According to HSE06 ΔSCF on r2SCAN+rVV10 geometries, a surface Hf atom (bonded to 6 O, and to F of the adsorbate; 1.8 Å below the adsorbate-free surface's top heavy atom) beside intact adsorbed SF4 on hydroxylated monoclinic HfO2(-111) surface (2.3 terminal OH/nm², 2.3 bridging OH/nm²) (at a coverage of 0.76/nm²) (remark: its lab check passed, but had no case like this; partly dissociated, with a bond stretched by over 18%; at best metastable, as a reacted form is lower; less sure for a transition metal in a compound) has a ΔBE(Hf 4f7/2) vs. the substrate peak of 0.19 eV.
At the r2SCAN+rVV10 level, a Pt adatom on Mo(100) (remark: this method missed its lab check on barriers; probably depends on the cell's size; the slab's magnetism may be an artefact) shows a barrier for replacement of a surface-layer atom by the adatom (exchange process) of 1.099 eV.
According to r2SCAN+rVV10, a gain peak (mostly the O-H stretch of hydrogen-bonded OH bonded to Si) in the infrared difference spectrum (after less before, reacting groups only, field normal to the surface, 20 cm-1 line width) of the step O-HfCl3* + iPrOH → O-HfCl2(OiPr)* + HCl (earlier: HfCl4 binds at O-H and loses Cl as HCl) on (101) surface of α-cristobalite SiO2 with 4.9 Q³ silanols/nm² (in-plane cell area of 1.6 nm²) (remark: not checked against measurements; the product may have lower forms) has an infrared intensity per cell of a single line as high as the gain peak of 130 km/mol.
According to HSE06 ΔSCF on r2SCAN+rVV10 geometries, a C atom (bonded to 2 H, C and Al, and to Zr of the surface) of intact adsorbed AlEt3 on bare monoclinic-phase ZrO2 (-111) substrate (at a coverage of 0.75/nm²) (remark: not checked against measurements) has a XPS chemical shift of C 1s with respect to C bound to 2 H, C and Al in gaseous triethylaluminium of -0.75 eV.
According to hybrid DFT (HSE06), Mn on Ga's site next to interstitial Be in wurtzite GaN in P63mc (charge +2, spin 2, about Cs symmetry, nucleus: Mn with 4 N at 1.93 to 2.21 Å, part of the defect and with the most spin) (remark: transition-metal guests' couplings missed their lab check; the orbital term is left out, and may be large) has a lowest-magnitude ⁵⁵Mn principal HFCC A_ii of -39.5 MHz, a principal value of A(⁵⁵Mn) with the second-largest magnitude of -79.0 MHz, a strongest principal component of the manganese-55 hyperfine interaction of -125 MHz and a contact hyperfine coupling of manganese-55 arising from core spin polarization of -241 MHz.
According to r2SCAN ΔSCF on r2SCAN+rVV10 geometries, a C atom (in C13H17HfO; bonded to 3 H and O) of reacted Hf(MeCp)2Me(OMe) (split into C13H17HfO (on O) and CH3 (on Ru)) on Ru(0001) with one hcp-bound O atom per four top-layer Ru atoms (2×2 periodicity) (at a coverage of 0.57/nm²) (remark: its lab check passed, but had no case like this; other products may be lower) has a C 1s core-level binding energy (CLBE, Fermi-level reference, aligned to one measured peak) of 286.01 eV.
At the PBEsol on r2SCAN geometries level, vacancy-assisted In migration in AlTiN2 in I4_1/amd, no. 141 (alloy with ordered site occupancy, diffusing atom at a N lattice site, forming a pair with a missing N atom) (remark: the same calculation in r2SCAN missed its lab check; an upper bound) shows an activation energy of diffusion at a fixed vacancy concentration of 2.06 eV.
According to DFT (r2SCAN), defect complex V_O + 2 F near the heterointerface of an amorphous Al2O3 film on amorphous SiO2 (in the amorphous SiO2, 1.7 Å away from interface 1) (remark: one site in one model; includes a wider rearrangement of the stack; not checked against measurements) has an E_bind (>0 if bound) with respect to 2 separate F_i at 4.7 Å inside a-SiO2, E_F at the a-Al2O3 valence-band maximum of 6.60 eV, a BE (positive if bound) vs. 2 separate interstitial F 4.7 Å into a-SiO2, E_F at the a-Al2O3 gap centre of 5.70 eV and a dissociation energy into 2 separate interstitial F atoms 4.7 Å into amorphous SiO2 (positive if bound), Fermi level at the conduction band minimum of amorphous Al2O3 of 1.33 eV.
According to r2SCAN+rVV10, a capacitor stack at 0 V (film: wurtzite Al0.86B0.14N (0001), both electrodes: Mo-terminated MoN (0001)) (8 cation planes thick, ordered alloy with zigzag chains of the rarer cation, NiAs-type MoN strained to fit the film, single domain, at the interface that the polarization points away from) (remark: not checked against measurements; the electrode is strained by up to 6.4%; an interface reacted) has a film–electrode spacing, measured from the outermost cations to the first electrode plane of 2.65 Å, a Δz_buckling (first electrode layer) of 0.09 Å, a total Bader charge in the interface-side half of the electrode slab of 4.26 e/nm², a ⟨q_Bader⟩ of the film's outermost N atoms of -2.15 e and a maximum height of the film's N atoms above its outermost cation plane of 1.03 Å.
According to r2SCAN+rVV10 on rev-vdW-DF2 geometries, an ordered monolayer of the phosphonic acid C4H11O3P (R-PO(OH)2 → RPO3* + H2, R = butyl) on bare Rh(111) surface (areal density 4.02 nm⁻², 1-molecule supercell) (remark: not checked against measurements) has a SAM formation energy per molecule vs the unfunctionalized surface and gas-phase precursor (negative if exothermic) of -1.32 eV and a Φ_bare of 5.25 eV.
According to hybrid DFT (HSE06), an Y dopant on an Al site next to a Zr dopant on an Al site in wurtzite aluminum nitride (charge -1, spin 1, about Cs symmetry, nucleus: Al with 4 N at 1.86 to 1.89 Å, 2.91 Å from the atom with the most spin, mean of 2 alike) (remark: sensitive to the k-mesh; the sign means little, as η is near 1) has a ²⁷Al C_Q of -3.35 MHz and an electric field gradient asymmetry parameter of 0.90.
At the DD-PBE0 level, the F-for-O substitution in amorphous Ga-Zn oxide with 5 Ga to every 1 Zn (at an O site with original bond lengths of 1.84 and 1.86 Å (Ga–O) and 2.03 Å (Zn–O), E_F at the CBM, relative to ½F2 and ½O2) (remark: a learned potential made the glass; not checked against measurements; one site in one model; it settled at another place or with other bonds) shows a formation energy in charge state +1 of 0.64 eV.
At the RPBE on r2SCAN geometries level, vacancy-assisted Os migration in AlTa2C in P6_3/mmc, no. 194 (substituting for Al, as a complex with a vacant Al site) (remark: not checked against measurements; a lower resting form in this method isn't counted; activation energies built on it missed their lab check) shows a migration barrier within the (001) plane of 1.07 eV and an energy of the highest solute–vacancy exchange transition state above the lowest-energy solute–vacancy pair of 1.07 eV.
According to RPBE//r2SCAN+rVV10, the reaction Al(SCH3)* + F* + CH3SH(g) → Al(SCH3)2* + HF(g) at a top Al atom (originally bonded to 3 O and 3 F) on fluorinated (0001)-oriented alpha-phase Al2O3, fluorine areal density 15.3×10¹⁴ cm⁻² (surface area of 1.37 nm² per cell) (remark: not checked against measurements; a state may be metastable) has a ΔE_uptake of the ligand of 2.39 eV.
According to DFT-PBEsol, interstitial F at the Σ3 (111)[1-10] symmetric tilt grain boundary in diamond-cubic Si (charge +1e, solute coverage 1/1.16 nm⁻²) (remark: not checked against measurements; no finite-size charge correction) has a minimum segregation energy over all sites, relative to an interstitial site in bulk Si (negative if bound) of -0.05 eV.
According to LAK on r2SCAN geometries, an O atom (bonded to 4 Zn; 3.20 Å from the defect) at an O vacancy holding one H (charge +1; as H on metal; the missing O was bonded to 4 Zn; nearest metals Zn at 1.6 Å, Zn at 2.0 Å, Zn at 2.1 Å, Zn at 2.9 Å and Zn at 3.5 Å) in gallium zinc oxide (amorphous, 1 Ga per 5 Zn) (remark: such values missed their lab check; a learned potential made the glass) has a ¹⁷O quadrupolar coupling constant C_Q of 1.31 MHz.